Calculated properties

Calculations on Ba4FeOs2O12 (space group R-3m) with r²SCAN yield a Fe-site μ<sub>spin</sub> magnitude (incl. SOC) of 3.84 μ_B, an Os-site μ<sub>spin</sub> magnitude (incl. SOC) of 0.52 μ_B and a net spin moment with SOC of 2.14 μB per formula unit.

With r²SCAN, we obtain for TlBa<sub>2</sub>Ca<sub>3</sub>Cu<sub>4</sub>O<sub>11</sub> (space group Pmm2) a Cu-site μ<sub>spin</sub> magnitude (incl. SOC) of 0.25 μ_B.

With r2SCAN+U, we obtain for calcium neptunium oxide (Ca<sub>3</sub>NpO<sub>6</sub>) (space group R-3) a Np-site μ<sub>spin</sub> magnitude (incl. SOC) of 0.98 μ_B.

With r2SCAN+rVV10, we obtain for CmI2Br (space group C2/m) a Cm spin moment magnitude (with SOC) of 6.58 μ_B.